First-principles data

1. monoclinic Ga3AlAs4 [No. 8], (0 1 0) surface, film thickness 9.9 Å: LDA VBM depth below vacuum 5.40 eV
2. rhombohedral Cd5S4Se [No. 160], (11-20) surface, film thickness 6.3 Å: r2SCAN VBM depth below vacuum 6.05 eV
3. YScAlN3 [P3m1], (11-20) surface, 4.8 Å film: HSE06 VBM depth below vacuum 3.85 eV
4. orthorhombic Ga2AlAsSb2 [No. 44], (1 0 0) surface, film thickness 8.6 Å: LAK VBM depth below vacuum 4.85 eV